DFT results

tantalum monoarsenide (I4₁md, #109), free-standing [100] NW (diameter 0.62 nm), wire stoichiometry Ta₃As₃, 6 atoms in the 1D unit cell by PBEsol + non-self-consistent spin-orbit coupling on rescaled r2SCAN geometries → g(E_F), electronic density of states per atom at the Fermi level 0.758 states/(eV atom)
nickel monosilicide (Pnma, #62), boron atoms randomly occupying silicon lattice sites, concentration 6% on the silicon sublattice, 3.1 per 100 sites overall by PBEsol → g(E_F), electronic density of states per atom at the Fermi level 0.27 states/(eV atom)
titanium(IV) carbide (Fm-3m, #225), vacancies created by randomly removing C atoms, concentration 12% on the carbon sublattice, 5.8 per 100 sites overall by PBEsol → g(E_F), electronic density of states per atom at the Fermi level 0.25 states/(eV atom)
titanium disilicide (Fddd, #70), phosphorus atoms randomly occupying silicon lattice sites, concentration 9% on the silicon sublattice, 6.2 per 100 sites overall by LDA on PBEsol geometries → g(E_F), electronic density of states per atom at the Fermi level 0.30 states/(eV atom)